Task: estimate the DFT-HSE06 result for Al₃Ru₆NbTi₂ in P3̄m1, trigonal.
Answer: calculated band gap 0.0 eV

Task: estimate the DFT-PBEsol result for alpha-AuTi.
Answer: density of states within about 0.4 eV of the Fermi energy 0.586 states/eV per atom

Task: estimate the DFT (LDA) result for Ga₂In₃As₃Sb₂ in Imm2, orthorhombic (remark: doubtful: it includes the strain energy of another functional's geometry).
Answer: ΔHf -0.2 eV atom⁻¹

Task: estimate the HSE12s result for In3GaN4 in R-3m.
Answer: calculated band gap 1.5 eV

Q: What does DFT-PBEsol give for a neutral H interstitial in WPt12 in Im-3 (26-atom cell, W-rich)?
A: The defect formation energy is 0.0 eV.

Task: estimate the DFT-r2SCAN result for the (001) surface plane of Ti₄HfC₂N₃ in C2/m, monoclinic (14.5 Å film).
Answer: average distance from each atom to its closest neighbor 2.057 angstrom, geometric slab thickness excluding atomic radii 13.69 angstrom and closest atom–atom distance 1.881 angstrom

Q: What does mBEEF give for As substituting for Te (next to 3 Ti) in a sheet of ZrTi3Te8 (1 in 24) (remark: doubtful)?
A: The WF is 5.4 eV.

Q: What does PBEsol+DMFT give for Co₃FeMn₆Ge₆ in P312, trigonal?
A: The largest local d moment surviving at long times in the paramagnet is 2.690 μB and the largest instantaneous d-shell moment m_inst is 3.079 μB.

Task: estimate the BLYP result for the (100) surface plane of YBa₂O₃F in P4/nmm, tetragonal (10.8 Å film).
Answer: ionization potential 2.9 eV

Q: What does DFT (LDA) give for the (100) surface plane of CdAs₂ (cadmium diarsenide) in P2₁/c, monoclinic (9.6 Å film)?
A: The electron affinity χ is 3.9 eV.

Q: What does r²SCAN+D3(BJ) give for Ga₄SbP₃ in P6₃mc, hexagonal (remark: doubtful: it includes the strain energy of another functional's geometry)?
A: The ΔHf is -0.4 eV atom⁻¹.

Task: estimate the HISS result for the (100) surface plane of CdRb₂F₂Cl₂ in I4/mmm, tetragonal (6.9 Å film).
Answer: electron affinity χ 1.7 eV

Experiment gives undoped Ge0.8Si0.2 (alloy, Fd-3m) a band gap of 0.86 eV (single crystal).
Q: What does DFT-HSE06 give for a neutral Ge-on-Si antisite in Ge₄Si in I4₁/amd, tetragonal (50-atom cell)?
A: The calculated largest energy gap near the Fermi level is 0.932 eV and the calculated HOMO-LUMO energy gap ΔEHL is 0.932 eV.

Task: estimate the DFT (LDA) result for the (010) surface plane of AgPt in Pmmn, orthorhombic (9.4 Å film) (remark: doubtful: the cells may differ in a second way, such as a distortion that only some of them made, so their differences needn't come from the stated change).
Answer: WF 5.5 eV

Task: estimate the PET-MAD-S 1.6+D3(BJ) (machine-learned potential) result for GaVO4 in C2/m.
Answer: atomic volume 11 Å³/atom

Task: estimate the r²SCAN+D3(BJ) result for a two-dimensional structure of TiGeTe₆ in C2/m, monoclinic (1 layer).
Answer: cleavage energy 0.4 J m⁻²

Q: What does r²SCAN+rVV10 give for Fe on the Al site in AlInZrHf in P4mm, tetragonal (1 in 8)?
A: The density of states within about 0.4 eV of the Fermi energy is 0.657 states/eV per atom, the spin polarisation near the Fermi level is 7.28 % and the maximum local spin moment is 2.554 μB.

Task: estimate the DFT (LDA) result for Sc2BiTe in C2/m.
Answer: density of states within about 0.4 eV of the Fermi energy 0.608 states/eV per atom

Q: What does rSCAN give for Al on the Ga site (site 1 of 2) in Ga₆InP₇ in R3, rhombohedral (16.7% Al)?
A: The calculated largest energy gap near the Fermi level is 1.959 eV and the calculated HOMO-LUMO energy gap ΔEHL is 1.959 eV.

Task: estimate the mTASK result for GaAlMgSe₂Te₂ in C2, monoclinic (remark: doubtful).
Answer: hole eff. mass (directional harmonic avg.) 0.459 m_e

Q: What does r²SCAN+rVV10 give for the (101̄0) surface plane of Ni₃Pt₂Co in P3̄m1, trigonal (6.8 Å film)?
A: The density of states within about 0.2 eV of the Fermi energy is 0.933 states/eV per atom, the spin polarisation near the Fermi level is -61.30 % and the maximum local spin moment is 2.193 μB.

Task: estimate the DFT-HSE06 result for Al₂ZnPdAg₈ in I4mm, tetragonal (far pair).
Answer: density of states within about 0.4 eV of the Fermi energy 0.256 states/eV per atom

Q: What does DFT-r2SCAN give for Zn substituting for Al (next to 4 Al, 2 Nb and 6 Ti) in Ti5NbAl6 in Immm (1 in 18)?
A: The density of states within about 0.4 eV of the Fermi energy is 0.736 states/eV per atom.

Q: What does DFT-r2SCAN give for the (001) surface plane of Pd₄BaGe₄ in I4/m, tetragonal (4.8 Å film)?
A: The WF is 4.7 eV.

Task: estimate the DFT-r2SCAN result for a neutral Hf vacancy in Hf3Ti2Pt3 in P63/mcm (32-atom cell, from the pure elements).
Answer: defect formation energy 3.7 eV

Q: What does DFT-HSE06 give for the (001) surface plane of CuPt₂ in Pnma, orthorhombic (12.2 Å film)?
A: The calculated band gap is 0.0 eV.

Task: estimate the HSE06+D3(BJ) result for a two-dimensional structure of Sn₃NbS₈ in P2/m, monoclinic (2 layers).
Answer: calculated band gap 0.0 eV

Q: What does DFT-HSE06 give for Si on the Al site (site 1 of 3) in AlScN₂ in P2/m, monoclinic (1 in 8)?
A: The calculated largest energy gap near the Fermi level is 2.002 eV and the calculated HOMO-LUMO energy gap ΔEHL is 0.000 eV.

Task: estimate the r²SCAN+D3(BJ) result for a neutral W vacancy defect (next to 3 S and 3 Se) in W₃TaS₃Se₅ in P3m1, trigonal (36-atom cell, from the pure elements).
Answer: defect formation energy 5.4 eV

Q: What does r²SCAN+D3(BJ)-ATM+SOC give for the (001) surface plane of AlAg in P2₁/m, monoclinic (13.3 Å film) (remark: doubtful)?
A: The density of states within about 0.2 eV of the Fermi energy is 0.246 states/eV per atom.

Task: estimate the DFT-PBEsol result for ZnCdO₂ in Cmc2₁, orthorhombic.
Answer: density of states within about 0.2 eV of the Fermi energy 0.042 states/eV per atom

Task: estimate the r²SCAN+rVV10+SOC result for Sn₂Ge₂Si₉C in Cm, monoclinic (remark: doubtful: it includes the strain energy of another functional's geometry).
Answer: ΔHf 0.2 eV atom⁻¹